Calculated properties

Zr3Ta2C5 (100) in R-3m (slab thickness = 5.6 Å) was studied in PET-OMAD-S (machine-learned potential), where its surface energy equals 4.2 J/m2.

Within DFT (PBEsol), CaNi2Ge2 in I4/mmm is found to have a lattice constant a of 4.037 Å, a lattice constant c of 9.907 Å, a density of 6.226 g/cm³, a mean distance to the nearest neighbour of 2.496 Å and a shortest distance between two atoms of 2.335 Å.

Within PBE+D3(BJ), a 2D form of BiSbS3 in R3m (3-layer) is found to have a cleavage energy of 0.4 J/m2.

Within SevenNet-l3i5 (machine-learned potential), a neutral N vacancy defect (site 2 of 3) in Zr2Ti2CN3 in R3m (relative to the pure elements, supercell of 32 atoms) is found to have a defect formation energy of 3.2 eV.

SnSi2O6 in C2 was studied in MACE-MPA-0 (machine-learned potential), where its volume equals 15 Å³/atom.

alpha-bismuth oxide (100) in P21/c (slab thickness = 10.8 Å) was studied in DFT-LDA, where its ionization energy equals 4.5 eV.

Within MACE-MPA-0 (machine-learned potential), a neutral H interstitial defect in PdAu in R-3m (Au-rich environment, 32 atoms per supercell) is found to have a defect formation energy of -0.2 eV.

Pa2SO3 in Pn-3m was studied in MACE-MPA-0 (machine-learned potential), where its volume equals 16 Å³/atom.